Crystal & Symmetry & System & Method & Result & measured \\
\hline
HfTiO4 & P21212 & (010) surface, 5.1 Å film & hybrid DFT (HSE06) & calculated band gap E$_{g}$ 4.54 eV & HfTiO4 (orthorhombic, Pbcn): optical gap 3.42 eV (film, annealed, indirect allowed transition, XPS Hf:Ti 0.38:0.62, optical absorption) \\
In4PAs3 & I-42m & - & DFT (PBE) & unit-cell edge length a 6.131 Å; c lattice constant 12.26 Å & - \\
dihafnium sulfide (Hf$_{2}$S) & P6$_{3}$/mmc & - & DFT (PBEsol) & E$_{f}$ -1.12 eV per atom & - \\
zinc-blende cadmium(II) sulfide (110) surface & - & 12.5 Å film & PBE0@PBE & calculated E$_{g}$ (direct) 3.149 eV & bulk CdS (zincblende, F-43m): band gap 2.4 eV (300 K, direct) \\
HfReSi & P-62m & (10-10) surface, 12.0 Å film & DFT (r2SCAN) & surface formation energy 3.01 J m⁻² & - \\
HfZr & P$\bar{6}$m2 & under -3% of biaxial strain in the (0001) plane & DFT (PBEsol) & unit-cell edge length a 3.076 Å; c lattice constant 5.174 Å & - \\
Ga$_{2}$SeS & P$\bar{3}$m1 & 2D sheet, 2 layers & PET-OMAD-S+D3(BJ) (machine-learned potential) & cleavage energy E$_{cl}$ 0.52 J m⁻² & - \\
NaKH$_{2}$ & P4/mmm & - & MACE-MPA-0 (machine-learned potential) & bulk modulus B 20 GPa & - \\